DFT results

[r2SCAN+rVV10] germanium (#166): bulk modulus = 72 GPa [measured: Ge (diamond structure, Fd-3m): bulk modulus = 74.9 GPa (295 K)]
[r2SCAN meta-GGA] Zr16Ge16Sb5As2Te9 (P2): bulk modulus = 97 GPa
[DFT-LDA] Pt3Pd3GeSb2 (#189): bulk modulus = 179 GPa
[r2SCAN meta-GGA] TiBi3F13 (#63): bulk modulus = 34 GPa
[r2SCAN meta-GGA] MgAuAl (F-43m): bulk modulus = 84 GPa
[r2SCAN+rVV10] SnHgK2S4 (#121): bulk modulus = 29 GPa
[r2SCAN meta-GGA] HfCu2As2 (P-3m1): bulk modulus = 121 GPa
[r2SCAN+U] Ca9Sr3N8 (#148): bulk modulus = 66 GPa
[r2SCAN meta-GGA] Fe2LuSiC (#63): bulk modulus = 149 GPa
[r2SCAN+rVV10] Sc7Cs3S12 (#157): bulk modulus = 57 GPa
[r2SCAN+rVV10] AlIn3Cs4Si2P8 (#16): bulk modulus = 26 GPa
[r2SCAN meta-GGA] RuPrSi (#129): bulk modulus = 79 GPa